DFT results

Hf2Te3 (space group P21/m), (100) surface, 13.9 Å film
functional: HSE06
remark: doubtful
calculated bandgap energy: 0.22 eV